Simulation summary

[PBEsol] hydroxylated monoclinic HfO2(001) (bridging OH density 7.6 nm⁻²), band of the O-H stretch of OH bonded to two Hf (3 modes per cell) at the reacting site before the step O-H* + MoO2Cl2 → O-MoO2Cl* + HCl, 1.1 nm² per periodic cell (remark: such values missed their lab check in r2SCAN+rVV10): harmonic band position averaged over modes with intensities as weights = 3712 cm⁻¹
[rev-vdW-DF2] hydroxylated α-quartz SiO2(10-10) with 7.6 vicinal Si–OH per nm², band of the Si-O stretch of OH bonded to Si (the lower in wavenumber of 2 such; 3 modes per cell) at the reacting site before the step O-H* + HfCl4 → O-HfCl3* + HCl, 1.3 nm² per periodic cell (remark: such values missed their lab check in r2SCAN+rVV10): harmonic band position averaged over modes with intensities as weights = 878 cm⁻¹
[r2SCAN+rVV10] Si(111) with adsorbed H covering the rest of the surface, band of the Si-Cl stretch of Cl bonded to Si (2 modes per cell) at the reacting site after the step SiH2Cl2(g) → SiH2Cl* + Cl* (at two neighbouring top atoms (bare Si and bare Si)), 1.2 nm² per periodic cell (remark: the product may have lower forms): harmonic band position averaged over modes with intensities as weights = 538 cm⁻¹, harmonic frequency with H replaced by D = 525 cm⁻¹
[rev-vdW-DF2] bare p(2x2) Ge(100) slab with buckled Ge–Ge dimers, band of the skeletal bend at N bonded to two C, Ge and Hf (mixed with the Ge-N stretch of N bonded to two C, Ge and Hf; skeletal bend at Hf bonded to two Ge and three N; one mode per cell) at the reacting site after the step Hf(NMe2)4 → Hf(NMe2)3* + NMe2*, 1.3 nm² per periodic cell (remark: the product may have lower forms): ν̃_harm = 433 cm⁻¹